r2SCAN meta-GGA predicts that the Mg-N pair (Mg_Ga–N_As) in zinc-blende gallium arsenide in F4̄3m (charge -1, C3v symmetry, atom: the defect's Mg, with 1 N and 3 As as neighbours) has an on-site force constant (stiffest axis, with all other atoms held) of 8.29 eV/Å², an on-site force constant (middle axis, with all other atoms held) of 5.63 eV/Å² and an on-site force constant (softest axis, with all other atoms held) of 5.61 eV/Å².
r2SCAN meta-GGA gives Be on Ga's site next to interstitial Be in wurtzite GaN in P63mc (charge +1, Cs symmetry, atom: the defect's Be with the shorter distance to its nearest N, with 3 N and 1 Be as neighbours) an on-site force constant (stiffest axis, with all other atoms held) of 27.3 eV/Å², an on-site force constant (middle axis, with all other atoms held) of 8.12 eV/Å² and an on-site force constant (softest axis, with all other atoms held) of 5.76 eV/Å².
r2SCAN meta-GGA gives the C-Ga pair (C_O–Ga_In) in c-indium(III) oxide (charge +4, C1 symmetry, atom: the defect's C, with 2 O and 1 Ga as neighbours) (remark: the defect has a further local mode, which wasn't calculated) an on-site force constant (stiffest axis, with all other atoms held) of 66.5 eV/Å², an on-site force constant (middle axis, with all other atoms held) of 57.9 eV/Å² and an on-site force constant (softest axis, with all other atoms held) of 8.36 eV/Å².
r2SCAN meta-GGA gives B on Ge's site next to N on Ge's site in diamond-cubic Ge in Fd-3m (at the measured lattice, charge 0, C3v symmetry, atom: the defect's B, with 3 Ge as neighbours) an on-site force constant (stiffest axis, with all other atoms held) of 14.3 eV/Å², an on-site force constant (middle axis, with all other atoms held) of 14.3 eV/Å² and an on-site force constant (softest axis, with all other atoms held) of 4.63 eV/Å².